compound, space group, system, theory, result
Al₂CaPd₄Sr, Pmm2, superlattice with 1/1 periodicity, DFT-r2SCAN, theoretical band gap Eg 0.00 eV
AlAuSn, P4₂/mmc, superlattice with 1/1 periodicity, DFT-PBEsol, bulk modulus B 86 GPa